ThLi2As2 (P-3m1) / hybrid DFT (HSE06) / calculated Eg^dir 1.82 eV / density ρ 5.93 g cm⁻³ / energy relative to competing phases -23 meV per atom
Zn4LiN3 (P3m1) / hybrid DFT (HSE06) / calculated Eg^dir 0.72 eV
Sn4MgTe5 (P3m1) / hybrid DFT (HSE06) / calculated Eg^dir 1.14 eV
ZnSrGeS4 (I-4) / DFT (PBEsol) / calculated Eg^dir 2.03 eV; vs experiment: ZnSrGeS4 (orthorhombic, Fdd2): band gap 3.63 eV
GaFeK2Te4 (I-42m) / hybrid DFT (HSE06) / calculated Eg^dir 1.68 eV
GaP / hybrid DFT (HSE06) / calculated Eg^dir 2.72 eV / density ρ 4.09 g cm⁻³ / energy relative to competing phases -453 meV per atom; vs experiment: smallest direct gap 2.74 eV, density 4.138 g/cm³ (cubic, 300 K)
AlLiO2 (I41/amd) / hybrid DFT (HSE06) / calculated Eg^dir 8.37 eV / density ρ 3.54 g cm⁻³ / energy relative to competing phases 34 meV per atom; vs experiment: density 3.51 g/cm³ (δ)
BiAgLi2Se3 (P-1) / hybrid DFT (HSE06) / calculated Eg^dir 2.14 eV
Zr(SeO3)2 (P-3) / hybrid DFT (HSE06) / calculated Eg^dir 5.57 eV
AsI6P (P3) / hybrid DFT (HSE06) / calculated Eg^dir 2.70 eV
PbSnS2 (Pmc21) / hybrid DFT (HSE06) / calculated Eg^dir 1.58 eV
TaAlZn2N4 (I-4) / hybrid DFT (HSE06) / calculated Eg^dir 4.61 eV
HgIO3 (P-1) / hybrid DFT (HSE06) / calculated Eg^dir 3.97 eV
RbSn2IBr4 (I4/mcm) / hybrid DFT (HSE06) / calculated Eg^dir 2.66 eV
SbBO3 (P21) / hybrid DFT (HSE06) / calculated Eg^dir 4.98 eV
In2MgTe4 (P-42m) / hybrid DFT (HSE06) / calculated Eg^dir 1.62 eV
NaSi2N3 (Cmc21) / hybrid DFT (HSE06) / calculated Eg^dir 5.89 eV
Li2SbAs (P212121) / hybrid DFT (HSE06) / calculated Eg^dir 1.16 eV / calculated band-gap energy (incl. SOC) 0.99 eV
Ta2Hg3O2F8 (C2/m) / hybrid DFT (HSE06) / calculated Eg^dir 3.15 eV
Na2SnGeF6 (R3m) / hybrid DFT (HSE06) / calculated Eg^dir 5.54 eV
BeNH (P6/m) / hybrid DFT (HSE06) / calculated Eg^dir 3.91 eV
Lu2HgO2Br4 (C2/m) / hybrid DFT (HSE06) / calculated Eg^dir 4.11 eV
Ga3SbO7 (R-3c) / DFT (r2SCAN) / calculated Eg^dir 2.28 eV
Cd3(BO3)As (R3c) / hybrid DFT (HSE06) / calculated Eg^dir 1.69 eV
RbClF4 (I4/mcm) / hybrid DFT (HSE06) / calculated Eg^dir 5.63 eV
RbBrClF (Cm) / hybrid DFT (HSE06) / calculated Eg^dir 4.36 eV
cubic CeBaO3 / hybrid DFT (HSE06) / calculated Eg^dir 4.52 eV; vs experiment: CeBaO3 (perovskite, Pnma): band gap 3.2 eV
InTeI (P3m1) / hybrid DFT (HSE06) / calculated Eg^dir 1.80 eV
Sb2As2Se5I2 (P2) / hybrid DFT (HSE06) / calculated Eg^dir 1.54 eV
MoLu2Ba3O9 (P-3m1) / hybrid DFT (HSE06) / calculated Eg^dir 3.09 eV
FeKSeS (C2/m) / hybrid DFT (HSE06) / calculated Eg^dir 2.33 eV
TcW2SbSe5 (Cm) / optB86b-vdW / calculated Eg^dir 0.85 eV